DFT results

## indium antimonide (InSb) in F4̄3m, No. 216, stretched along [110], otherwise unconstrained
r2SCAN results
d(In–Sb) of the most stretched bond at tensile strain ε = 0%: 2.840 Å
d(In–Sb) of the most stretched bond at tensile strain ε = 1%: 2.848 Å
d(In–Sb) of the most stretched bond at tensile strain ε = 2.5%: 2.861 Å
d(In–Sb) of the most stretched bond at tensile strain ε = 5%: 2.883 Å
d(In–Sb) of the most stretched bond at tensile strain ε = 7.5%: 2.909 Å
d(In–Sb) of the most stretched bond at tensile strain ε = 10%: 2.935 Å